## Y3PS2 [C2/m], C2/m ordered phase
MS2 results
remark: doubtful: it includes the strain energy of another functional's geometry
energy relative to the Immm ordering: 0.933 meV per atom

## Sr2BaO3 [C2/m]
r2SCAN+D4 results
energy relative to the Immm ordering: -1.967 meV per atom

## SrBa2O3 [C2/m], C2/m ordered phase
SevenNet-0 (machine-learned potential) results
energy relative to the Immm ordering: -1.043 meV per atom